DFT results

r2SCAN+rVV10 predicts that Dy6H8O3Cl4 (P3m1) has a mass per unit volume of 6.47 g/cm^3 and a signed distance to the hull of all other phases (positive above) of 16 meV atom⁻¹.
r2SCAN+rVV10 predicts that Zn3HgTe4 (No. 121) has a mass per unit volume of 6.35 g/cm^3, a signed distance to the hull of all other phases (positive above) of 5 meV atom⁻¹ and a cohesive energy of the solid of 2.39 eV/atom.
r²SCAN gives SnTa3B (No. 63) a mass per unit volume of 13.79 g/cm^3, a signed distance to the hull of all other phases (positive above) of 142 meV atom⁻¹, a cohesive energy of the solid of 6.93 eV/atom and a Fermi-level density of states of 0.44 per eV per atom.
r2SCAN+rVV10 gives Al3SbP2 (No. 9) a mass per unit volume of 3.19 g/cm^3, a signed distance to the hull of all other phases (positive above) of 41 meV atom⁻¹ and a cohesive energy of the solid of 4.05 eV/atom.
r2SCAN+rVV10 gives Sc2GeS4 (No. 11) a mass per unit volume of 3.26 g/cm^3, a signed distance to the hull of all other phases (positive above) of 76 meV atom⁻¹ and a cohesive energy of the solid of 5.13 eV/atom.
r²SCAN predicts that In2Sc2BaO (No. 123) has a mass per unit volume of 5.49 g/cm^3, a signed distance to the hull of all other phases (positive above) of 206 meV atom⁻¹, a cohesive energy of the solid of 4.23 eV/atom and a Fermi-level density of states of 0.64 per eV per atom.
r²SCAN gives KSrSiTe3 (Cmcm) a mass per unit volume of 3.79 g/cm^3, a signed distance to the hull of all other phases (positive above) of 5 meV atom⁻¹ and a cohesive energy of the solid of 3.46 eV/atom.
r²SCAN predicts that ScMg3KSb4O15 (No. 147) has a mass per unit volume of 5.02 g/cm^3, a signed distance to the hull of all other phases (positive above) of 46 meV atom⁻¹ and a cohesive energy of the solid of 4.80 eV/atom.